Computed values

| compound | symmetry | system | method | result | experimental value |
|---|---|---|---|---|---|
| CaCdF4 | Pmmn | (100) surface, 5.8 Å film | DFT-PBE | VBM depth below vacuum 6.77 eV | - |
| S3Sb2 | P-3m1, trigonal | nanosheet, 2-layer | HSE06@PBE | calculated electronic band gap 0.93 eV | bulk S3Sb2 (orthorhombic): band gap 1.7 eV (0 K, approximate) |
| HT-CoLiO2 (11-20) | - | 5.7 Å thick | DFT-PBEsol | calculated electronic band gap 0.00 eV | - |
| β-Ag2Te (0 1 0) | - | 6.8 Å thick | DFT-PBE | mean distance to the closest neighbouring atom 2.759 Å; slab thickness d between the centres of the outermost atoms 6.011 Å; closest atom–atom distance 2.722 Å | - |